Computed values

According to r2SCAN, Hg<sub>2</sub>ZnO<sub>3</sub> in Cmc2<sub>1</sub>, No. 36 has a Hg 5d PDOS at E<sub>F</sub> (states/eV/Hg atom) of 0.009, a Zn 3d PDOS at E<sub>F</sub> (states/eV/Zn atom) of 0.013 and an O 2p PDOS at E<sub>F</sub> (states/eV/O atom) of 0.033. At the r2SCAN level, EuBe<sub>13</sub> in Fm-3c, No. 226 shows a Eu 5d PDOS at E<sub>F</sub> (states/eV/Eu atom) of 0.44 and a Eu 4f PDOS at E<sub>F</sub> (states/eV/Eu atom) of 1.37. At the r2SCAN level, Y<sub>2</sub>AuSi<sub>3</sub> in Fmmm, No. 69 shows an Y 4d PDOS at E<sub>F</sub> (states/eV/Y atom) of 0.65, an Au 5d PDOS at E<sub>F</sub> (states/eV/Au atom) of 0.077 and a Si 3p PDOS at E<sub>F</sub> (states/eV/Si atom) of 0.094. At the r2SCAN level, LaCo<sub>2</sub>Zn<sub>3</sub> in Pmma, No. 51 shows a La 5d PDOS at E<sub>F</sub> (states/eV/La atom) of 0.67, a La 4f PDOS at E<sub>F</sub> (states/eV/La atom) of 0.077, a Co 3d PDOS at E<sub>F</sub> (states/eV/Co atom) of 0.63 and a Zn 3d PDOS at E<sub>F</sub> (states/eV/Zn atom) of 0.011. According to r2SCAN+rVV10, Ba<sub>2</sub>Pd<sub>3</sub>AuBi<sub>4</sub> in P-4m2, No. 115 has a Ba 5d PDOS at E<sub>F</sub> (states/eV/Ba atom) of 0.39, a Pd 4d PDOS at E<sub>F</sub> (states/eV/Pd atom) of 0.30, an Au 5d PDOS at E<sub>F</sub> (states/eV/Au atom) of 0.12, a Bi 6s PDOS at E<sub>F</sub> (states/eV/Bi atom) of 0.045 and a Bi 6p PDOS at E<sub>F</sub> (states/eV/Bi atom) of 0.55. At the r2SCAN level, Y<sub>3</sub>Au<sub>4</sub>Al<sub>7</sub> in C2/m, No. 12 shows an Y 4d PDOS at E<sub>F</sub> (states/eV/Y atom) of 0.53, an Au 5d PDOS at E<sub>F</sub> (states/eV/Au atom) of 0.061 and an Al 3p PDOS at E<sub>F</sub> (states/eV/Al atom) of 0.20. At the r2SCAN level, Y<sub>3</sub>FeGe<sub>3</sub> in C2/m, No. 12 shows an Y 4d PDOS at E<sub>F</sub> (states/eV/Y atom) of 0.53, a Fe 3d PDOS at E<sub>F</sub> (states/eV/Fe atom) of 0.69, a Ge 4s PDOS at E<sub>F</sub> (states/eV/Ge atom) of 0.010 and a Ge 4p PDOS at E<sub>F</sub> (states/eV/Ge atom) of 0.15. According to r2SCAN, Zr<sub>2</sub>TiAgN in P4/mmm, No. 123 has a Zr 4d PDOS at E<sub>F</sub> (states/eV/Zr atom) of 0.60, a Ti 3d PDOS at E<sub>F</sub> (states/eV/Ti atom) of 0.64, an Ag 4d PDOS at E<sub>F</sub> (states/eV/Ag atom) of 0.086 and a N 2p PDOS at E<sub>F</sub> (states/eV/N atom) of 0.035. At the r2SCAN+U level, Ag<sub>3</sub>CoPd<sub>3</sub>O<sub>8</sub> in C2/m, No. 12 shows an Ag 4d PDOS at E<sub>F</sub> (states/eV/Ag atom) of 0.053, a Co 3d PDOS at E<sub>F</sub> (states/eV/Co atom) of 0.041, a Pd 4d PDOS at E<sub>F</sub> (states/eV/Pd atom) of 0.42 and an O 2p PDOS at E<sub>F</sub> (states/eV/O atom) of 0.17. According to r2SCAN, TiZnSb in P4/nmm, No. 129 has a Ti 3d PDOS at E<sub>F</sub> (states/eV/Ti atom) of 0.98, a Zn 3d PDOS at E<sub>F</sub> (states/eV/Zn atom) of 0.007, a Sb 5s PDOS at E<sub>F</sub> (states/eV/Sb atom) of 0.006 and a Sb 5p PDOS at E<sub>F</sub> (states/eV/Sb atom) of 0.086. According to r2SCAN, Ba<sub>2</sub>Rh<sub>4</sub>InSn in P-3m1, No. 164 has a Ba 5d PDOS at E<sub>F</sub> (states/eV/Ba atom) of 0.11, a Rh 4d PDOS at E<sub>F</sub> (states/eV/Rh atom) of 0.57, an In 5s PDOS at E<sub>F</sub> (states/eV/In atom) of 0.044, an In 5p PDOS at E<sub>F</sub> (states/eV/In atom) of 0.37, a Sn 5s PDOS at E<sub>F</sub> (states/eV/Sn atom) of 0.027 and a Sn 5p PDOS at E<sub>F</sub> (states/eV/Sn atom) of 0.24. According to r2SCAN, MgCu<sub>2</sub> in P6<sub>3</sub>/mmc, No. 194 has a Cu 3d PDOS at E<sub>F</sub> (states/eV/Cu atom) of 0.089. According to r2SCAN, Ni<sub>2</sub>IrZn<sub>3</sub> in P-3m1, No. 164 has a Ni 3d PDOS at E<sub>F</sub> (states/eV/Ni atom) of 0.26, an Ir 5d PDOS at E<sub>F</sub> (states/eV/Ir atom) of 0.25 and a Zn 3d PDOS at E<sub>F</sub> (states/eV/Zn atom) of 0.010. At the r2SCAN level, La<sub>6</sub>Pd<sub>13</sub>Zn<sub>4</sub> in Im-3m, No. 229 shows a La 5d PDOS at E<sub>F</sub> (states/eV/La atom) of 0.64, a La 4f PDOS at E<sub>F</sub> (states/eV/La atom) of 0.058, a Pd 4d PDOS at E<sub>F</sub> (states/eV/Pd atom) of 0.10 and a Zn 3d PDOS at E<sub>F</sub> (states/eV/Zn atom) of 0.007. According to r2SCAN, Ti<sub>6</sub>MnRu<sub>5</sub> in Immm, No. 71 has a Ti 3d PDOS at E<sub>F</sub> (states/eV/Ti atom) of 0.21, a Mn 3d PDOS at E<sub>F</sub> (states/eV/Mn atom) of 0.21 and a Ru 4d PDOS at E<sub>F</sub> (states/eV/Ru atom) of 0.10. At the r2SCAN level, Ag<sub>5</sub>ZnGa<sub>8</sub> in I-4, No. 82 shows an Ag 4d PDOS at E<sub>F</sub> (states/eV/Ag atom) of 0.062, a Zn 3d PDOS at E<sub>F</sub> (states/eV/Zn atom) of 0.015, a Ga 4s PDOS at E<sub>F</sub> (states/eV/Ga atom) of 0.11 and a Ga 4p PDOS at E<sub>F</sub> (states/eV/Ga atom) of 0.38. According to r2SCAN+rVV10, NiSeCl in Pmmn, No. 59 has a Ni 3d PDOS at E<sub>F</sub> (states/eV/Ni atom) of 0.35, a Se 4p PDOS at E<sub>F</sub> (states/eV/Se atom) of 0.45 and a Cl 3p PDOS at E<sub>F</sub> (states/eV/Cl atom) of 0.13. At the r2SCAN level, MnIn5 in I4/mcm shows a Mn 3d PDOS at E<sub>F</sub> (states/eV/Mn atom) of 0.68, an In 5s PDOS at E<sub>F</sub> (states/eV/In atom) of 0.085 and an In 5p PDOS at E<sub>F</sub> (states/eV/In atom) of 0.32. According to r2SCAN, Ni3Rh7 in P-1 has a Ni 3d PDOS at E<sub>F</sub> (states/eV/Ni atom) of 1.12 and a Rh 4d PDOS at E<sub>F</sub> (states/eV/Rh atom) of 1.20. According to r2SCAN, Ag9In2Bi in P4/mmm has an Ag 4d PDOS at E<sub>F</sub> (states/eV/Ag atom) of 0.044, an In 5s PDOS at E<sub>F</sub> (states/eV/In atom) of 0.097, an In 5p PDOS at E<sub>F</sub> (states/eV/In atom) of 0.54, a Bi 6s PDOS at E<sub>F</sub> (states/eV/Bi atom) of 0.029 and a Bi 6p PDOS at E<sub>F</sub> (states/eV/Bi atom) of 0.52. At the r2SCAN level, Y<sub>3</sub>Rh<sub>4</sub>Si<sub>4</sub> in Immm, No. 71 shows an Y 4d PDOS at E<sub>F</sub> (states/eV/Y atom) of 0.53, a Rh 4d PDOS at E<sub>F</sub> (states/eV/Rh atom) of 0.37 and a Si 3p PDOS at E<sub>F</sub> (states/eV/Si atom) of 0.35. At the r2SCAN level, RhIn5 in Pmma shows a Rh 4d PDOS at E<sub>F</sub> (states/eV/Rh atom) of 0.34, an In 5s PDOS at E<sub>F</sub> (states/eV/In atom) of 0.084 and an In 5p PDOS at E<sub>F</sub> (states/eV/In atom) of 0.24. According to r2SCAN, Ca<sub>12</sub>Ni<sub>6</sub>Ga in Im-3, No. 204 has a Ca 3d PDOS at E<sub>F</sub> (states/eV/Ca atom) of 0.31, a Ni 3d PDOS at E<sub>F</sub> (states/eV/Ni atom) of 0.28, a Ga 4s PDOS at E<sub>F</sub> (states/eV/Ga atom) of 0.012 and a Ga 4p PDOS at E<sub>F</sub> (states/eV/Ga atom) of 1.07. At the r2SCAN level, MnRhPtZn in F-43m, No. 216 shows a Mn 3d PDOS at E<sub>F</sub> (states/eV/Mn atom) of 0.21, a Rh 4d PDOS at E<sub>F</sub> (states/eV/Rh atom) of 0.67, a Pt 5d PDOS at E<sub>F</sub> (states/eV/Pt atom) of 0.31 and a Zn 3d PDOS at E<sub>F</sub> (states/eV/Zn atom) of 0.008.